RbIrAsO6 [P312]; PBEsol+SOC (remark: doubtful: so small a gap may close between the k-points); calculated energy gap: 0.03 eV
ordered Sn0.5Si0.5S0.5Se1.5 [P2_1/m]; LDA (remark: doubtful); electron band mass: 0.37 m0
SnSeTe, atomically thin sheet, both in-plane lattice constants changed by +1%; HSE06; ionization energy: 5.92 eV
AlGaZn2La [Imm2]; MACE-MPA-0 (machine-learned potential); average volume per atom: 20.1 Å3/atom
WScLaO6 [P312]; evGW@r2SCAN; calculated energy gap: 5.87 eV
CuCo7Nb3Ti [R3m], -1.5% axial strain in the [11-20] direction; MACE-MPA-0 (machine-learned potential); elastic strain energy: 1.876 meV per atom; σ_uniaxial (tensile > 0): -3.191 GPa
ScLi3As2 [P-3m1]; SevenNet-l3i5 (machine-learned potential); formation enthalpy: -0.90 eV/atom
Zn4O3Te [I-42m]; MACE-MPA-0 (machine-learned potential); average volume per atom: 15.4 Å3/atom